## MgGa2SnN4 (No. 121)
r²SCAN results
shear modulus: 84.0 GPa
Young's modulus: 215 GPa
Poisson ratio: 0.28
density: 5.59 g/cm³
hydrostatic bulk modulus: 163 GPa
universal anisotropy index: 1.2